[DFT (r2SCAN)] amorphous InGaZnO_x (In/Ga/Zn molar ratio 2/1/2), O atom (neighbours Ga at 1.86 Å (which has 5 O), Zn at 1.89 Å (5 O), Zn at 1.90 Å (4 O); 3.94 Å from the defect) at an O vacancy (charge +2; the missing O was bonded to 3 In and 1 Zn; nearest metals Zn at 2.0 Å, In at 2.2 Å, In at 2.6 Å, Zn at 2.8 Å and In at 3.2 Å) (remark: not checked against measurements; a learned potential made the glass; without the cell's charged background, about 0.2 eV higher per unit of positive charge; with the core hole its sign may differ): initial-state O 1s binding-energy shift (relative to its element's mean in the defect-free film) = -0.52 eV, initial-state O 1s binding-energy shift (relative to the same atom without the defect) = -0.53 eV
[DFT (r2SCAN)] amorphous In-Ga-Zn oxide (In:Ga:Zn = 3:2:1), Ga atom (bonded to 4 O at 1.83 to 1.87 Å), defect-free, quenched sample 6 (remark: such values missed their lab check; a learned potential made the glass): quadrupole coupling C_Q of ⁷¹Ga = -12.5 MHz, field-gradient asymmetry η = 0.48
[r2SCAN on r2SCAN+rVV10 geometries] 2H-MoS2 (P63/mmc) with Nb on 3.12% of the Mo sites (5.8×10²⁰ cm⁻³), bulk layered crystal, periodic array of neutral dopants, at the undoped r2SCAN+rVV10 lattice, no spin-orbit coupling (remark: not checked against measurements): number of free holes per dopant = 1
[DFT (r2SCAN)] Mo₃Si [Pm3̄n, No. 223], V_Si–S complex, nearest neighbors of S: 12 Mo: Bader charge of S = -1.14 e, Bader volume of S = 15.8 Å³